DFT results

When GeSi4C5 (space group P3m1) ((0001) in-plane biaxial strain of +0.5%) is calculated with HSE06@PBE, the calculated smallest direct gap is 3.790 eV.

We ran GW (G₀W₀@LDA) on zinc-blende AlAs (space group F-43m) (at 4 GPa) and found that its calculated smallest direct gap is 2.783 eV. In the lab, AlAs (zincblende, F-43m) at ambient pressure shows a smallest direct gap of 3.14 eV (300 K, transmission).

When In3GaTe2Se2 (space group P3m1) ((0001) in-plane biaxial strain of -0.5%) is calculated with HSE06@PBE, the calculated smallest direct gap is 0.900 eV.

We ran r2SCAN+rVV10 on InGaSeTe (space group P-3m1) ((0001) in-plane biaxial strain of +1%) and found that its calculated smallest direct gap is 0.231 eV.

When Ga8TeSe7 (space group P3m1) ((0001) in-plane biaxial strain of -0.8%) is calculated with HSE06@PBE, the calculated smallest direct gap is 1.233 eV.

When CaMg2Bi2 (space group P-3m1) is calculated with GW (G₀W₀@PBE), the calculated smallest direct gap is 1.046 eV.

We ran HSE06@PBE on HgB2ZrO6 (space group R-3) and found that its calculated smallest direct gap is 4.620 eV.

We ran HSE06@PBE on Zn2SSe (space group P3m1) ((11-20) in-plane biaxial strain of +2%) and found that its calculated smallest direct gap is 2.214 eV.

When CsRbZrI6 (space group F-43m) is calculated with HSE03, the calculated smallest direct gap is 2.380 eV.

We ran TASK on HgZnS2 (space group P3m1) ((10-10) in-plane biaxial strain of +0.5%) and found that its calculated smallest direct gap is 1.636 eV.

We ran HSEsol on Y2InN3 (space group P-3m1) (fixed Sc2InN3 cell) and found that its calculated smallest direct gap is 2.666 eV.

We ran HSE06@PBE on LiCaAlF6 (LiCAF) and found that its calculated smallest direct gap is 9.919 eV. As measured, it has an optical gap of 10.7 eV (optical absorption edge).